With transition-state theory on rev-vdW-DF2//r²SCAN+rVV10, we obtain for the reaction [CH3O]* + Ru(tmm)(CO)3 → [CH3O]Ru(tmm)(CO)2* + CO (Ru(tmm)(CO)3 = tricarbonyl(trimethylenemethane)ruthenium) at a full inhibitor layer of trimethoxy(phenyl)silane (bound by SiPh(OMe)3 → SiC8H11O2* + CH3O*; 1.1 per nm²) on TiN(100) (clean surface) (1.78 nm² cell, gas at 10 Pa) (remark: not checked against measurements; from a constrained structure, not a true saddle; with estimated vibrations) a log10 of the net rate per site in s⁻¹, ignoring competing reactions (150 °C) of -18.3, a log10 of the net rate per site in s⁻¹, ignoring competing reactions (250 °C) of -15.3 and a log10 of the net rate per site in s⁻¹, ignoring competing reactions (350 °C) of -13.3.
Calculations on the reaction O-H* + HfCl4 → O-HfCl3* + HCl at a full inhibitor layer of (dimethylamino)dimethyl(octyl)silane (bound by SiMe2(nOct)(NMe2) + H* → SiC10H23* + C2H7N; 2.8 per nm²) on amorphous SiO2 with 4.1 OH/nm² (1.45 nm² cell, gas at 10 Pa) with transition-state theory on ωB97M-V//r²SCAN+rVV10 (remark: not checked against measurements; one patch of a glass that a learned potential made; the slab has a lower form; with estimated vibrations) yield a log10 of the net rate per site in s⁻¹, ignoring competing reactions (150 °C) of -14.5, a log10 of the net rate per site in s⁻¹, ignoring competing reactions (250 °C) of -11.9 and a log10 of the net rate per site in s⁻¹, ignoring competing reactions (350 °C) of -10.1.
Calculations on the reaction Hf(NMe2)4 → Hf(NMe2)3* + NMe2* (Hf(NMe2)4 = tetrakis(dimethylamido)hafnium) at a full inhibitor layer of octylphosphonic acid (bound by OctPO3H2 → PC8H18O3* + ½ H2; 5.4 per nm²) on W (110), bare (1.48 nm² cell, gas at 10 Pa) with transition-state theory on rev-vdW-DF2//r²SCAN+rVV10 (remark: not checked against measurements; a surface atom is drawn up, over an unknown barrier; from a constrained structure, not a true saddle; its electronic state is in doubt; the final products' energy is unknown; the inhibitors move aside, over an unknown barrier; with estimated vibrations) yield a log10 of the net rate per site in s⁻¹, ignoring competing reactions (150 °C) of -188.2, a log10 of the net rate per site in s⁻¹, ignoring competing reactions (250 °C) of -153.6 and a log10 of the net rate per site in s⁻¹, ignoring competing reactions (350 °C) of -130.1.
With transition-state theory on optB88-vdW//r²SCAN+rVV10, we obtain for the reaction C4H9S* + H* → BuSH at a full inhibitor layer of butanethiol (bound by BuSH + OH* → C4H9S* + H2O; 3.8 per nm²) on hydroxylated monoclinic HfO2(-111) slab with a terminal OH density of 2.3 nm⁻² and a bridging OH density of 2.3 nm⁻² (1.31 nm² cell) (remark: r2SCAN+rVV10 missed its lab check on layers' densities and losses; the loss may only thin the layer; the saddle may be that of another motion) a log10 of the net rate per site in s⁻¹, ignoring competing reactions (150 °C) of -2.9, a log10 of the net rate per site in s⁻¹, ignoring competing reactions (250 °C) of 1.2, a log10 of the net rate per site in s⁻¹, ignoring competing reactions (350 °C) of 3.9 and a log10 of the net rate per site in s⁻¹, ignoring competing reactions (450 °C) of 5.9.
With transition-state theory on optB88-vdW//r²SCAN+rVV10, we obtain for the reaction Al(iBu)3 → Al(iBu)2* + iBu* (Al(iBu)3 = triisobutylaluminium) at a full inhibitor layer of aniline (bound by aniline → C6H6N* + ½ H2; 5.4 per nm²), less one molecule per cell, on bare Cu(111) (1.48 nm² cell, gas at 10 Pa) (remark: not checked against measurements; a surface atom is drawn up, over an unknown barrier; from a constrained structure, not a true saddle; the final products' energy is unknown; with estimated vibrations) a log10 of the net rate per site in s⁻¹, ignoring competing reactions (150 °C) of -17.2, a log10 of the net rate per site in s⁻¹, ignoring competing reactions (250 °C) of -14.4 and a log10 of the net rate per site in s⁻¹, ignoring competing reactions (350 °C) of -12.4.
Calculations on the reaction Ru(tmm)(CO)3 → C7H5O3Ru* + H* (by C-H scission; Ru(tmm)(CO)3 = tricarbonyl(trimethylenemethane)ruthenium) at a full inhibitor layer of 1-octanethiol (bound by OctSH → C8H17S* + ½ H2; 5.7 per nm²) on Ru (0001), bare (1.57 nm² cell, gas at 10 Pa) with transition-state theory on optB88-vdW//r²SCAN+rVV10 (remark: not checked against measurements; from a constrained structure, not a true saddle; the final products' energy is unknown; the inhibitors move aside, over an unknown barrier; with estimated vibrations) yield a log10 of the net rate per site in s⁻¹, ignoring competing reactions (150 °C) of -63.6, a log10 of the net rate per site in s⁻¹, ignoring competing reactions (250 °C) of -51.7 and a log10 of the net rate per site in s⁻¹, ignoring competing reactions (350 °C) of -43.5.
Calculations on the reaction MoCl5 → MoCl4* + Cl* at a full inhibitor layer of aniline (bound by aniline + OH* → C6H6N* + H2O; 3.8 per nm²), less one molecule per cell, on disordered RuO2 layer on Ru(0001), with 3.8 OH per nm² (a model of ruthenium's native oxide) (1.57 nm² cell, gas at 10 Pa) with transition-state theory on optB88-vdW//r²SCAN+rVV10 (remark: not checked against measurements; from a constrained structure, not a true saddle; its electronic state is in doubt; one patch of a glass that a learned potential made; the product can fall back, so it assumes a further step that takes 1 s; with estimated vibrations) yield a log10 of the net rate per site in s⁻¹, ignoring competing reactions (250 °C) of 4.1, a log10 of the net rate per site in s⁻¹, ignoring competing reactions (400 °C) of 4.1 and a log10 of the net rate per site in s⁻¹, ignoring competing reactions (550 °C) of 2.5.